DFT results

At the RPBE level, the (0001) surface plane of Mg2Rh3Sb2 (R3m) shows a RPBE adsorption energy of H of -0.68 eV. According to RPBE, the (101) surface of LiMg3IrPtGa2 (P-4m2) has a RPBE adsorption energy of H of -0.31 eV, a *CH3 adsorption energy ΔE from RPBE of 0.54 eV and a RPBE adsorption energy difference ΔE_H − ΔE_CH3 of -0.85 eV. At the RPBE level, the (100) surface of Ru3BiSb5 (P21) shows a RPBE adsorption energy of H of -0.15 eV. At the RPBE level, the (001) surface plane of Hf4N15Ti10 (P4/n) (slab: large) shows a RPBE adsorption energy of H of 0.09 eV. According to RPBE, the (10-1) surface plane of As7Fe6GeMn2 (Pm) has a RPBE adsorption energy of H of -0.16 eV, a RPBE adsorption energy of S of -0.96 eV and a RPBE adsorption energy difference E_ads(H) − E_ads(S) of 0.80 eV. At the RPBE level, the (101) surface plane of As4InPr5 (Cmcm) shows a RPBE adsorption energy of H of -0.27 eV. According to RPBE, the (001) surface plane of Co8Ge (Pmmn) has a RPBE adsorption energy of H of -0.32 eV. At the RPBE level, the (211) surface of Re3As7 (Im-3m) shows a RPBE adsorption energy of H of -0.23 eV. According to RPBE, BNi2 (Fddd) (slab: large) has a RPBE adsorption energy of H of -0.41 eV, a RPBE adsorption energy of S of -1.63 eV and a RPBE adsorption energy difference E_ads(H) − E_ads(S) of 1.22 eV. At the RPBE level, the (001) surface plane of NaPd4Si4Sr (P4/mmm) shows a RPBE adsorption energy of H of -0.18 eV, a *CO adsorption energy ΔE from RPBE of -0.50 eV and a RPBE adsorption energy difference ΔE_H − ΔE_CO of 0.32 eV. According to RPBE, the (100) surface plane of Ni15O14 (C2/m) has a RPBE adsorption energy of H of -0.35 eV. At the RPBE level, the (0001) surface plane of Al5Fe2 (P63/mmc) (slab: large) shows a RPBE adsorption energy of H of -0.51 eV, a RPBE adsorption energy of N of -0.41 eV and a RPBE adsorption energy difference E_ads(H) − E_ads(N) of -0.10 eV. According to RPBE, the (010) surface plane of Al20Ga3Nb5Sc2 (Cmmm) has a RPBE adsorption energy of H of -0.21 eV, a RPBE adsorption energy of N of -0.74 eV and a RPBE adsorption energy difference E_ads(H) − E_ads(N) of 0.52 eV. According to RPBE, AsSe2Th3 (Immm) has a RPBE adsorption energy of H of -0.15 eV, a *OH adsorption energy ΔE from RPBE of -1.80 eV and a RPBE adsorption energy difference ΔE_H − ΔE_OH of 1.65 eV. According to RPBE, the (001) surface plane of Mo14NiS31Ti2 (P1) has a RPBE adsorption energy of H of -0.26 eV, a *OH adsorption energy ΔE from RPBE of 0.59 eV and a RPBE adsorption energy difference ΔE_H − ΔE_OH of -0.85 eV. According to RPBE, the (311) surface of Ta7MoSi16 (P222) has a RPBE adsorption energy of H of -0.20 eV, a RPBE adsorption energy of N of -0.75 eV and a RPBE adsorption energy difference E_ads(H) − E_ads(N) of 0.55 eV. At the RPBE level, the (100) surface plane of Rh4Te4Zr3 (P-43m) shows a RPBE adsorption energy of H of -0.63 eV. At the RPBE level, the (01-18) surface plane of As5Co2Mn3 (R-3m) shows a RPBE adsorption energy of H of 0.13 eV, a RPBE adsorption energy of S of 0.06 eV and a RPBE adsorption energy difference E_ads(H) − E_ads(S) of 0.06 eV. At the RPBE level, the (110) surface plane of Heusler GeMnRh2 shows a RPBE adsorption energy of H of -0.52 eV, a RPBE adsorption energy of S of -1.46 eV and a RPBE adsorption energy difference E_ads(H) − E_ads(S) of 0.94 eV. At the RPBE level, the (101) surface plane of Mg3Ni2 (P42/mnm) shows a RPBE adsorption energy of H of -0.51 eV. At the RPBE level, the (01-11) surface plane of AgAs2CaZn (P3m1) (slab: large) shows a RPBE adsorption energy of H of -0.22 eV, a RPBE adsorption energy of Cl of -0.74 eV and a RPBE adsorption energy difference E_ads(H) − E_ads(Cl) of 0.52 eV. At the RPBE level, the (001) surface plane of AsSb3Si8Te4Zr8 (Cmm2) (slab: large) shows a RPBE adsorption energy of H of 0.02 eV, a *OH adsorption energy ΔE from RPBE of 0.38 eV and a RPBE adsorption energy difference ΔE_H − ΔE_OH of -0.36 eV. At the RPBE level, the (0001) surface plane of Al5Ba5Sn (P-6m2) shows a RPBE adsorption energy of H of -0.13 eV. At the RPBE level, the (221) surface plane of Ga10PdTi4Zn (P4/mmm) shows a RPBE adsorption energy of H of -0.16 eV.